Zn at the Rh/TiN coincidence phase boundary with (111) planes facing each other and N-terminated TiN, on the most loosely packed Rh site, 1.00 nm²/solute, 16:13 matched surface cells, rotated 13.9°, TiN strained by -0.4%/-0.4%
functional: r2SCAN
remark: not checked against measurements; an idealized interface, with no sites tried inside the TiN
segregation energy relative to a substitutional site in bulk Rh (negative = favorable segregation): -0.13 eV